Calculated properties

| formula | space group | system | functional | result |
|---|---|---|---|---|
| Ti | Ibam | - | r²SCAN+SOC | density of states within about 0.2 eV of the Fermi level 1.027 states/eV per atom |
| TiVNb6 | P4/mmm | at the lattice parameters of TiVMo6 | HISS+SOC | density of states within about 0.2 eV of the Fermi level 1.106 states/eV per atom |
| NbWV4 | F-43m | - | WC | density of states within about 0.2 eV of the Fermi level 0.536 states/eV per atom |
| CaLiZrIn | F-43m | - | LDA | density of states within about 0.2 eV of the Fermi level 0.858 states/eV per atom; mean Fermi velocity 2.143 10⁵ m/s |